Calculated properties

Calculations on TaNbPd<sub>12</sub>Zn<sub>2</sub> (No. 139) with PET-MAD-S 1.6 (machine-learned potential) yield a formation energy of -0.50 eV/atom. With HSE06+D3(BJ), we obtain for a 2D form of TaMo<sub>2</sub>Se<sub>6</sub> (No. 8) (1 layer) (remark: doubtful: it includes the strain energy of another functional's geometry) a formation energy of -0.62 eV/atom. Calculations on Mg<sub>2</sub>Zn<sub>8</sub>Se<sub>2</sub>TeS<sub>7</sub> (No. 6) with SevenNet-l3i5 (machine-learned potential) yield a formation energy of -0.85 eV/atom. Calculations on Sc<sub>5</sub>AgSe<sub>8</sub> (No. 216) with HSE yield a formation energy of -1.74 eV/atom. With SevenNet-l3i5 (machine-learned potential), we obtain for La<sub>2</sub>Au<sub>6</sub>Al (No. 164) a formation energy of -0.72 eV/atom. Calculations on Ti<sub>4</sub>Pd<sub>3</sub>Pt (No. 42) with GGA-PBEsol yield a formation energy of -0.67 eV/atom. With MS2, we obtain for Sb4SiSe8 (F-43m) a formation energy of -0.25 eV/atom. With r²SCAN, we obtain for La4Co2Zn3 (P2/m) a formation energy of -0.18 eV/atom. With optB88-vdW, we obtain for AlSbO<sub>4</sub> (No. 12) a formation energy of -2.03 eV/atom. With GGA-PBEsol, we obtain for RuNi<sub>3</sub>Cu<sub>2</sub> (No. 156) a formation energy of 0.11 eV/atom. With r2SCAN+rVV10, we obtain for MnFe<sub>3</sub>Ni<sub>3</sub> (No. 160) (remark: doubtful: it includes the strain energy of another functional's geometry) a formation energy of 0.07 eV/atom. With HSE, we obtain for ZrTiN2 (I41/amd) (remark: doubtful: it includes the strain energy of another functional's geometry) a formation energy of -1.77 eV/atom.